Calculated properties

## a-Ta$_{3}$N$_{5}$, reaction Ta-N + NH3 → Ta-NH2 + H-N of one molecule with one Ta-N bond, at one 2.06 Å bond picked as typical, with the attacked Ta bonded to 5 N, and the leaving N to 4 Ta at angles of 100°, 112° and 134° to the bond, with the molecule beside it, before it reacts
r2SCAN+rVV10 results
remark: a learned potential made the glass; other bonds change too
Ta–N distance (attacked atom to leaving atom): 2.06 angstrom
distance from the molecule-derived N to the attacked Ta site: 3.43 angstrom
r(N_mol···H_transferred): 1.03 angstrom
distance between the leaving N and the transferred H: 2.59 angstrom